DFT results

Task: estimate the r2SCAN on r2SCAN+rVV10 geometries result for a surface Ta atom (bonded to 10 Ta, and to N of the adsorbate; level with the adsorbate-free surface's top heavy atom; one of 2 alike) beside reacted NO (split into N (on Ta) and O (on Ta)) on bare (110)-oriented tantalum surface (coverage 0.81 per nm²) (remark: other products may be lower).
Answer: Bader effective charge of tantalum in the ground state 0.27 e and Bader charge on core-ionised Ta, counting the hole's positive charge -0.41 e